Computed values

M-phase (P21/c) Hf0.5Zr0.5O2 (111) film with 5 layers of metal ions and vacuum on both sides, interleaved Hf and Zr planes, each face modified by 1 replacement(s) of one O with 2 Cl per 49 Å² cell
functional: r2SCAN+rVV10
remark: not checked against measurements
effective coordination number in cation layer 1 (counted from the surface, mean of both faces): 5.95
effective coordination number in cation layer 2 (counted from the surface, mean of both faces): 6.7
effective coordination number in cation layer 3 (counted from the surface, mean of both faces): 6.7

freestanding ZrO2 membrane with (101) faces and 8 cation layers, derived from the polar oIII polymorph (Pca2_1), polarization along c, 1 OH⁻ adsorbed on the positive surface and 1 H⁺ on the negative surface per 37 Å² cell
functional: r2SCAN+rVV10
remark: not checked against measurements
effective coordination number in cation layer 1 (counted from the polarization's positive face): 5.2
effective coordination number in cation layer 2 (counted from the polarization's positive face): 6.7
effective coordination number in cation layer 3 (counted from the polarization's positive face): 6.8
effective coordination number in cation layer 4 (counted from the polarization's positive face): 6.7
effective coordination number in cation layer 5 (counted from the polarization's positive face): 6.7
effective coordination number in cation layer 6 (counted from the polarization's positive face): 6.8

freestanding (211)-oriented antipolar Pbca HfO2 thin film with a thickness of 5 cation layers, clean slab, indexed to a 10.0 × 5.2 × 5.0 Å bulk cell
functional: r2SCAN+rVV10
remark: not checked against measurements
effective coordination number in cation layer 1 (counted from the surface, mean of both faces): 5.7
effective coordination number in cation layer 2 (counted from the surface, mean of both faces): 6.9
effective coordination number in cation layer 3 (counted from the surface, mean of both faces): 6.9